Simulation summary

gaseous ZnMe(OiPr), name: isopropoxo(methyl)zinc by binary-encounter-Bethe (BEB) theory on G0W0 levels//ωB97X-D3(BJ) (remark: not checked against measurements) → total electron-impact ionization cross section Q_ion(10 eV) 0.0556 Å², total electron-impact ionization cross section Q_ion(12 eV) 0.534 Å², total electron-impact ionization cross section Q_ion(15 eV) 2.00 Å², total electron-impact ionization cross section Q_ion(20 eV) 5.45 Å², total electron-impact ionization cross section Q_ion(30 eV) 10.6 Å², total electron-impact ionization cross section Q_ion(50 eV) 15.2 Å²
gaseous Al(CH2Ph)Cl2, name: (benzyl)dichloroaluminium by binary-encounter-Bethe (BEB) theory on G0W0 levels//ωB97X-D3(BJ) (remark: not checked against measurements) → total electron-impact ionization cross section Q_ion(10 eV) 0.317 Å², total electron-impact ionization cross section Q_ion(12 eV) 1.10 Å², total electron-impact ionization cross section Q_ion(15 eV) 4.15 Å², total electron-impact ionization cross section Q_ion(20 eV) 10.2 Å², total electron-impact ionization cross section Q_ion(30 eV) 18.6 Å², total electron-impact ionization cross section Q_ion(50 eV) 25.1 Å²
gaseous TaCl5(PMe3), name: pentachloro(trimethylphosphine)tantalum by binary-encounter-Bethe (BEB) theory on G0W0 levels//ωB97X-D3(BJ) (remark: not checked against measurements) → total electron-impact ionization cross section Q_ion(10 eV) 0.00933 Å², total electron-impact ionization cross section Q_ion(12 eV) 1.00 Å², total electron-impact ionization cross section Q_ion(15 eV) 5.36 Å², total electron-impact ionization cross section Q_ion(20 eV) 14.1 Å², total electron-impact ionization cross section Q_ion(30 eV) 25.6 Å², total electron-impact ionization cross section Q_ion(50 eV) 34.1 Å²
gaseous SiH3(NC4H8), name: (pyrrolidino)silane by binary-encounter-Bethe (BEB) theory on G0W0 levels//ωB97X-D3(BJ) (remark: not checked against measurements) → total electron-impact ionization cross section Q_ion(10 eV) 0.200 Å², total electron-impact ionization cross section Q_ion(12 eV) 0.526 Å², total electron-impact ionization cross section Q_ion(15 eV) 2.49 Å², total electron-impact ionization cross section Q_ion(20 eV) 6.50 Å², total electron-impact ionization cross section Q_ion(30 eV) 12.4 Å², total electron-impact ionization cross section Q_ion(50 eV) 16.9 Å²
gaseous RhCl(PF3)2, name: chlorobis(trifluorophosphine)rhodium by binary-encounter-Bethe (BEB) theory on G0W0 levels//ωB97X-D3(BJ) (remark: not checked against measurements) → total electron-impact ionization cross section Q_ion(10 eV) 0.110 Å², total electron-impact ionization cross section Q_ion(12 eV) 0.906 Å², total electron-impact ionization cross section Q_ion(15 eV) 2.71 Å², total electron-impact ionization cross section Q_ion(20 eV) 6.01 Å², total electron-impact ionization cross section Q_ion(30 eV) 12.2 Å², total electron-impact ionization cross section Q_ion(50 eV) 18.3 Å²
gaseous ScH(vinyl)2, name: hydridodivinylscandium by binary-encounter-Bethe (BEB) theory on G0W0 levels//ωB97X-D3(BJ) (remark: not checked against measurements) → total electron-impact ionization cross section Q_ion(10 eV) 0.184 Å², total electron-impact ionization cross section Q_ion(12 eV) 1.42 Å², total electron-impact ionization cross section Q_ion(15 eV) 3.48 Å², total electron-impact ionization cross section Q_ion(20 eV) 6.83 Å², total electron-impact ionization cross section Q_ion(30 eV) 11.3 Å², total electron-impact ionization cross section Q_ion(50 eV) 14.6 Å²
gaseous Zr(OMe)3(OSiMe3), name: trimethoxo(trimethylsiloxo)zirconium by binary-encounter-Bethe (BEB) theory on G0W0 levels//ωB97X-D3(BJ) (remark: not checked against measurements) → total electron-impact ionization cross section Q_ion(10 eV) 0.00132 Å², total electron-impact ionization cross section Q_ion(12 eV) 1.17 Å², total electron-impact ionization cross section Q_ion(15 eV) 4.33 Å², total electron-impact ionization cross section Q_ion(20 eV) 12.0 Å², total electron-impact ionization cross section Q_ion(30 eV) 22.8 Å², total electron-impact ionization cross section Q_ion(50 eV) 31.9 Å²
gaseous MoO2Br, name: bromodioxomolybdenum by binary-encounter-Bethe (BEB) theory on G0W0 levels//ωB97X-D3(BJ) (remark: not checked against measurements) → total electron-impact ionization cross section Q_ion(10 eV) 0.0199 Å², total electron-impact ionization cross section Q_ion(12 eV) 0.220 Å², total electron-impact ionization cross section Q_ion(15 eV) 1.55 Å², total electron-impact ionization cross section Q_ion(20 eV) 4.22 Å², total electron-impact ionization cross section Q_ion(30 eV) 7.68 Å², total electron-impact ionization cross section Q_ion(50 eV) 10.6 Å²
gaseous BCl(PH3), name: chloro(phosphine)boron by binary-encounter-Bethe (BEB) theory on G0W0 levels//ωB97X-D3(BJ) (remark: not checked against measurements; a ground state's spin is unsure) → total electron-impact ionization cross section Q_ion(10 eV) 0.121 Å², total electron-impact ionization cross section Q_ion(12 eV) 0.682 Å², total electron-impact ionization cross section Q_ion(15 eV) 2.03 Å², total electron-impact ionization cross section Q_ion(20 eV) 4.72 Å², total electron-impact ionization cross section Q_ion(30 eV) 8.18 Å², total electron-impact ionization cross section Q_ion(50 eV) 10.5 Å²
gaseous CH3CO, name: acetyl radical by binary-encounter-Bethe (BEB) theory on G0W0 levels//ωB97X-D3(BJ) (remark: not checked against measurements) → total electron-impact ionization cross section Q_ion(10 eV) 0.100 Å², total electron-impact ionization cross section Q_ion(12 eV) 0.239 Å², total electron-impact ionization cross section Q_ion(15 eV) 0.518 Å², total electron-impact ionization cross section Q_ion(20 eV) 1.67 Å², total electron-impact ionization cross section Q_ion(30 eV) 3.69 Å², total electron-impact ionization cross section Q_ion(50 eV) 5.57 Å²
gaseous VO(NH2)2, name: diamidooxovanadium by binary-encounter-Bethe (BEB) theory on Hartree-Fock orbitals with an ωB97M-V threshold (remark: not checked against measurements; its ionization threshold is unsure) → total electron-impact ionization cross section Q_ion(10 eV) 0.0898 Å², total electron-impact ionization cross section Q_ion(12 eV) 0.335 Å²
gaseous MoCl5(SMe2), name: pentachloro(dimethyl sulfide)molybdenum by binary-encounter-Bethe (BEB) theory on Hartree-Fock orbitals with an ωB97M-V threshold (remark: not checked against measurements; its ionization threshold is unsure) → total electron-impact ionization cross section Q_ion(10 eV) 0.0781 Å², total electron-impact ionization cross section Q_ion(12 eV) 0.401 Å², total electron-impact ionization cross section Q_ion(15 eV) 3.05 Å²
gaseous AsBr2, name: arsenic dibromide by binary-encounter-Bethe (BEB) theory on G0W0 levels//ωB97X-D3(BJ) (remark: not checked against measurements) → total electron-impact ionization cross section Q_ion(10 eV) 0.175 Å², total electron-impact ionization cross section Q_ion(12 eV) 0.955 Å², total electron-impact ionization cross section Q_ion(15 eV) 3.28 Å², total electron-impact ionization cross section Q_ion(20 eV) 6.56 Å², total electron-impact ionization cross section Q_ion(30 eV) 10.4 Å², total electron-impact ionization cross section Q_ion(50 eV) 12.7 Å²
gaseous RuOBr2, name: dibromooxoruthenium by binary-encounter-Bethe (BEB) theory on Hartree-Fock orbitals with an ωB97M-V threshold (remark: not checked against measurements; Hartree-Fock's electronic state differs from DFT's, so it's rougher; a ground state's spin is unsure) → total electron-impact ionization cross section Q_ion(10 eV) 0.0237 Å², total electron-impact ionization cross section Q_ion(12 eV) 0.362 Å²